At the HSE06 on r²SCAN geometries level, a Ga atom (bonded to 5 O; 2.95 Å from the defect) at an O vacancy holding two H (charge 0; as two H on metals; the missing O was bonded to 3 In and 1 Zn; nearest metals Zn at 2.1 Å, In at 2.2 Å, In at 2.3 Å, In at 2.5 Å and Zn at 3.1 Å) in amorphous In-Ga-Zn oxide (In:Ga:Zn = 4:2:3) (remark: such values missed their lab check; a learned potential made the glass) shows a C_Q(⁷¹Ga) of 13.5 MHz.

According to LAK on r²SCAN geometries, a Ga atom (bonded to 4 O; 3.21 Å from the defect) at an O vacancy (charge +2; the missing O was bonded to 1 In, 1 Ga and 2 Zn; nearest metals Ga at 2.4 Å, In at 2.5 Å, Zn at 2.5 Å, Zn at 2.8 Å and Ga at 3.2 Å) in low-density a-InGaZnO4 (ρ = 5.53 g/cm³) (remark: such values missed their lab check; a learned potential made the glass) has a C_Q(⁷¹Ga) of 14.9 MHz.

At the DFT-r2SCAN level, a Ga atom (neighbours O at 1.82, 1.84, 1.88 and 1.89 Å; nearest metal Zn at 3.05 Å; 2.28 Å from the defect) at interstitial H (charge +1; as a hydroxyl; nearest metals Ga at 2.3 Å, Zn at 2.6 Å, Ga at 2.7 Å, Zn at 2.9 Å and Zn at 3.1 Å) in amorphous Ga-Zn-O with Ga:Zn = 1:5 (remark: such values missed their lab check; a learned potential made the glass) shows a C_Q(⁷¹Ga) of 17.7 MHz and an asymmetry parameter η of the electric field gradient tensor of 0.41.

At the DFT-r2SCAN level, a Ga atom (bonded to 4 O at 1.82 to 1.90 Å) (the lower in coupling of 2 such) in non-crystalline In–Ga–Zn oxide with [In]:[Ga]:[Zn] = 1:3:2 (quenched, defect-free, sample ID 1) (remark: such values missed their lab check; a learned potential made the glass) shows a C_Q(⁷¹Ga) of -15.8 MHz and an asymmetry parameter η of the electric field gradient tensor of 0.52.

At the LAK on r²SCAN geometries level, a Ga atom (bonded to 4 O; to 5 O without the defect; 2.23 Å from the defect) at an O vacancy (charge +2; the missing O was bonded to 2 In and 2 Ga; nearest metals Ga at 2.2 Å, In at 2.6 Å, In at 2.7 Å, Ga at 2.7 Å and Ga at 3.4 Å) in amorphous In-Ga-O with In:Ga = 2:1 (remark: such values missed their lab check; a learned potential made the glass) shows a C_Q(⁷¹Ga) of 17.5 MHz.

At the DFT-r2SCAN level, a Ga atom (bonded to 4 O; to 5 O without the defect; 3.30 Å from the defect) at interstitial H (charge -1; as a hydroxyl; nearest metals Ga at 2.5 Å, In at 2.7 Å, Ga at 2.8 Å, In at 3.1 Å and Ga at 3.3 Å) in amorphous In-Ga oxide (In:Ga = 1:1) (remark: such values missed their lab check; a learned potential made the glass; it may ionize in a larger cell; metals trap two of the electrons, and in HSE06 such forms are almost never as stable as charge +1; includes a lasting rearrangement of the glass) shows a C_Q(⁷¹Ga) of -15.8 MHz and an asymmetry parameter η of the electric field gradient tensor of 0.48.

At the LAK on r²SCAN geometries level, a Ga atom (bonded to 6 O; 3.35 Å from the defect) at interstitial H (charge +1; as a hydroxyl; nearest metals In at 2.4 Å, Ga at 2.5 Å, In at 2.6 Å, Ga at 3.0 Å and Ga at 3.4 Å) in amorphous In-Ga-O with In:Ga = 1:5 (remark: such values missed their lab check; a learned potential made the glass) shows a C_Q(⁷¹Ga) of -10.9 MHz.

According to DFT-r2SCAN, a Ga atom (neighbours O at 1.88, 1.89, 1.99 and 2.23 Å; H at 1.64 Å; nearest metal Zn at 2.93 Å; 1.64 Å from the defect) at an O vacancy holding one H (charge -1; as H on metal; the missing O was bonded to 1 In, 1 Ga and 1 Zn; nearest metals In at 2.2 Å, In at 2.6 Å, Ga at 3.3 Å, Zn at 3.6 Å and Ga at 3.8 Å) in non-crystalline In–Ga–Zn oxide with [In]:[Ga]:[Zn] = 2:1:1 (remark: such values missed their lab check; a learned potential made the glass; it may ionize in a larger cell; metals trap two of the electrons, and in HSE06 such forms are almost never as stable as charge +1; includes a lasting rearrangement of the glass) has a C_Q(⁷¹Ga) of -25.4 MHz and an asymmetry parameter η of the electric field gradient tensor of 0.66.

According to DFT-r2SCAN, a Ga atom (bonded to 4 O at 1.82 to 1.86 Å) in non-crystalline In–Ga–Zn oxide with [In]:[Ga]:[Zn] = 2:2:1 (quenched, defect-free, sample ID 6) (remark: such values missed their lab check; a learned potential made the glass) has a C_Q(⁷¹Ga) of -17.3 MHz and an asymmetry parameter η of the electric field gradient tensor of 0.55.

At the LAK on r²SCAN geometries level, a Ga atom (bonded to 4 O at 1.79 to 1.98 Å) in amorphous Ga-Zn-O with Ga:Zn = 5:1 (quenched, defect-free, sample ID 1) (remark: such values missed their lab check; a learned potential made the glass) shows a C_Q(⁷¹Ga) of 27.0 MHz.

At the HSE06 on r²SCAN geometries level, a Ga atom (bonded to 4 O; 3.93 Å from the defect) at an O vacancy (charge +2; the missing O was bonded to 2 In and 1 Ga; nearest metals Ga at 2.4 Å, In at 2.6 Å, Ga at 3.2 Å, In at 3.3 Å and Zn at 3.4 Å) in amorphous In-Ga-Zn oxide (In:Ga:Zn = 3:1:2) (remark: such values missed their lab check; a learned potential made the glass) shows a C_Q(⁷¹Ga) of 17.3 MHz.

At the DFT-r2SCAN level, a Ga atom (bonded to 5 O; 3.90 Å from the defect) at an O vacancy (charge 0; the missing O was bonded to 1 In and 2 Ga; nearest metals Ga at 1.3 Å, Ga at 1.7 Å, In at 2.5 Å, Ga at 3.1 Å and Ga at 3.4 Å) in non-crystalline In–Ga–Zn oxide with [In]:[Ga]:[Zn] = 1:4:1 (remark: such values missed their lab check; a learned potential made the glass) shows a C_Q(⁷¹Ga) of 7.9 MHz and an asymmetry parameter η of the electric field gradient tensor of 0.89.

At the DFT-r2SCAN level, a Ga atom (bonded to 4 O; to 5 O without the defect; 2.52 Å from the defect) at interstitial H (charge -1; as a hydroxyl; nearest metals Zn at 2.5 Å, Ga at 2.5 Å, Zn at 2.5 Å, In at 2.6 Å and In at 2.8 Å) in non-crystalline In–Ga–Zn oxide with [In]:[Ga]:[Zn] = 3:1:1 (remark: such values missed their lab check; a learned potential made the glass; it may ionize in a larger cell; metals trap two of the electrons, and in HSE06 such forms are almost never as stable as charge +1; includes a lasting rearrangement of the glass) shows a C_Q(⁷¹Ga) of 21.6 MHz and an asymmetry parameter η of the electric field gradient tensor of 0.56.

At the HSE06 on r²SCAN geometries level, a Ga atom (bonded to 4 O; 3.27 Å from the defect) at an O vacancy (charge 0; the missing O was bonded to 1 In and 2 Zn; nearest metals Zn at 1.6 Å, Zn at 1.7 Å, In at 1.9 Å, Zn at 3.0 Å and Zn at 3.0 Å) in amorphous In-Ga-Zn oxide (In:Ga:Zn = 1:3:6) (remark: such values missed their lab check; a learned potential made the glass) shows a C_Q(⁷¹Ga) of 9.0 MHz.

At the r²SCAN with semicore states level, a Ga atom (bonded to 4 O at 1.82 to 1.93 Å) (the higher in coupling of 2 such) in amorphous Ga-Zn-O with Ga:Zn = 2:1 (quenched, defect-free, sample ID 2) (remark: such values missed their lab check; a learned potential made the glass) shows a C_Q(⁷¹Ga) of 27.2 MHz.

At the LAK on r²SCAN geometries level, a Ga atom (bonded to 4 O at 1.83 to 1.97 Å) in amorphous In-Ga-Zn oxide (In:Ga:Zn = 2:1:2) (defect-free, quenched sample 3) (remark: such values missed their lab check; a learned potential made the glass) shows a C_Q(⁷¹Ga) of 26.8 MHz.

At the r²SCAN with semicore states level, a Ga atom (bonded to 4 O at 1.85 to 1.89 Å) (the higher in coupling of 2 such) in Ga2O3 (amorphous) (quenched, defect-free, sample ID 1) (remark: such values missed their lab check; a learned potential made the glass; the sign means little, as η is near 1) shows a C_Q(⁷¹Ga) of 11.4 MHz.

According to LAK on r²SCAN geometries, a Ga atom (bonded to 6 O; to 5 O without the defect; 3.92 Å from the defect) at interstitial H (charge -1; as a hydroxyl; nearest metals Ga at 2.5 Å, In at 2.6 Å, Ga at 2.7 Å, In at 2.7 Å and In at 3.5 Å) in amorphous In-Ga oxide (In:Ga = 1:2) (remark: such values missed their lab check; a learned potential made the glass; metals trap two of the electrons, and in HSE06 such forms are almost never as stable as charge +1; includes a lasting rearrangement of the glass) has a C_Q(⁷¹Ga) of 16.6 MHz.

At the DFT-r2SCAN level, a Ga atom (bonded to 4 O; 3.67 Å from the defect) at interstitial H (charge -1; as H on metal; nearest metals Ga at 1.6 Å, Zn at 2.4 Å, Ga at 3.0 Å, Ga at 3.2 Å and Zn at 3.3 Å) in amorphous Ga-Zn oxide (Ga:Zn = 1:1) (remark: such values missed their lab check; a learned potential made the glass; usually not the lowest form at this charge) shows a C_Q(⁷¹Ga) of 24.6 MHz and an asymmetry parameter η of the electric field gradient tensor of 0.39.

At the HSE06 on r²SCAN geometries level, a Ga atom (bonded to 4 O; to 5 O without the defect; 2.49 Å from the defect) at an O vacancy (charge 0; the missing O was bonded to 1 In, 2 Ga and 1 Zn; nearest metals Ga at 1.6 Å, In at 1.7 Å, Ga at 2.5 Å, Zn at 2.6 Å and In at 3.8 Å) in non-crystalline In–Ga–Zn oxide with [In]:[Ga]:[Zn] = 1:2:1 (remark: such values missed their lab check; a learned potential made the glass) shows a C_Q(⁷¹Ga) of -23.9 MHz.

According to HSE06 on r²SCAN geometries, a Ga atom (bonded to 4 O; 3.88 Å from the defect) at interstitial H (charge -1; as a hydroxyl; nearest metals Zn at 2.4 Å, Zn at 2.4 Å, Ga at 3.1 Å, In at 3.4 Å and Ga at 3.4 Å) in non-crystalline In–Ga–Zn oxide with [In]:[Ga]:[Zn] = 1:1:4 (remark: such values missed their lab check; a learned potential made the glass; metals trap two of the electrons, and in HSE06 such forms are almost never as stable as charge +1) has a C_Q(⁷¹Ga) of -15.4 MHz.

At the HSE06 on r²SCAN geometries level, a Ga atom (bonded to 4 O; 3.36 Å from the defect) at an O vacancy (charge +2; the missing O was bonded to 2 In and 2 Zn; nearest metals Zn at 2.0 Å, In at 2.4 Å, In at 2.4 Å, Zn at 3.0 Å and Ga at 3.4 Å) in non-crystalline In–Ga–Zn oxide with [In]:[Ga]:[Zn] = 1:1:2 (remark: such values missed their lab check; a learned potential made the glass; includes a lasting rearrangement of the glass) shows a C_Q(⁷¹Ga) of -20.6 MHz.